Calculated properties

At the PBEsol on HSE06 geometries level, F_O–V_Zn in zinc oxide (ZnO) (charge 0, spin 1/2, about C1 symmetry, nucleus: Zn with 4 O at 1.94 to 2.00 Å, 2.0 Å from the atom with the most spin, the higher in isotropic coupling's size of 2 such) shows a quadrupole coupling constant of ⁶⁷Zn of 10.9 MHz and a spin-up minus spin-down electron count in the atom's Voronoi cell of 0.013 electrons.

At the DD-PBE0 on HSE06 geometries level, V_Zn–Hᵢ in IGZO (InGaZnO₄) (P2/m) (Ga and Zn ordered in rows, charge 0, spin 1/2, about C1 symmetry, nucleus: Zn with 4 O at 1.97 to 2.00 Å, 2.0 Å from the atom with the most spin) (remark: this charge is never the stable one) shows a quadrupole coupling constant of ⁶⁷Zn of 10.4 MHz and a spin-up minus spin-down electron count in the atom's Voronoi cell of 0.000 electrons.

According to r²SCAN on HSE06 geometries, Ga_Si–Zn_Si in silicon (Si) (charge 0, spin 1/2, about Cs symmetry, nucleus: Zn with 3 Si at 2.32 to 2.40 Å, part of the defect, 2.39 Å from the atom with the most spin) (remark: probably depends on the cell's size) has a quadrupole coupling constant of ⁶⁷Zn of 58.0 MHz and a spin-up minus spin-down electron count in the atom's Voronoi cell of 0.077 electrons.